Simulation summary

LAK on r2SCAN geometries run on Ga2O3 in the amorphous phase, Ga atom (bonded to 4 O; 4.00 Å from the defect) at interstitial H (charge +1; as a hydroxyl; nearest metals Ga at 2.3 Å, Ga at 2.3 Å, Ga at 2.5 Å, Ga at 2.5 Å and Ga at 3.1 Å) (remark: such values missed their lab check; a learned potential made the glass; the sign means little, as η is near 1) finished: ⁷¹Ga C_Q = -13.8 MHz
r2SCAN on HSE06 geometries run on baddeleyite (O2Zr), Cl_O–Nb_Zr center, charge +1, spin 1/2, on the O site with 3 Zr at a mean 2.09 Å, about C1 symmetry, nucleus: O with 1 Nb at 2.12 Å and 3 Zr at 2.18 to 2.43 Å, 2.12 Å from the atom with the most spin (remark: in a test radical the isotropic part was over 25% off the all-electron value) finished: Fermi contact hyperfine coupling a_iso of ¹⁷O = -1.38 MHz, anisotropic ¹⁷O hyperfine coupling constant b (A∥ = a + 2b) = -2.77 MHz
LAK on r2SCAN geometries run on amorphous indium-zinc oxide (1:1 In:Zn), Zn atom (bonded to 4 O; 3.99 Å from the defect) at an O vacancy with one H 3.4 Å away (charge -1; as H on metal; the missing O was bonded to 3 In and 1 Zn; the metals nearest to the vacant site are Zn at 1.6 Å, In at 1.9 Å, In at 1.9 Å, In at 2.8 Å and In at 3.4 Å) (remark: such values missed their lab check; a learned potential made the glass; it may ionize in a larger cell; metals trap two of the electrons, and in HSE06 such forms are almost never as stable as charge +1; the sign means little, as η is near 1) finished: ⁶⁷Zn C_Q = 16.3 MHz
PBEsol ΔSCF on r2SCAN+rVV10 geometries run on clean monoclinic HfO2(-111) surface, surface Hf atom (bonded to 6 O, and to Br of the adsorbate; 1.3 Å below the adsorbate-free surface's top heavy atom; one of 4 alike) beside reacted SiBr4 (split into Br3Si (on Hf and O) and Br (on Hf)), adsorbed at an areal density of 0.76/nm² (remark: its lab check passed, but had no case like this; its calibration, in a metal, may not carry over; other products may be lower; less sure for a transition metal in a compound) finished: BE(Hf 4f7/2) relative to E_vac of the surface prior to adsorption (single-line experimental calibration) = 21.23 eV